Calculated properties

Q: What does LAK on r²SCAN geometries give for an O atom (bonded to 1 In, 1 Ga and 2 Zn at 1.89 to 2.15 Å) in a-InGaZnO<sub>4</sub> (quenched, defect-free, sample ID 6) (remark: such values missed their lab check; a learned potential made the glass)?
A: The ¹⁷O quadrupole coupling constant (C_Q) is 3.40 MHz.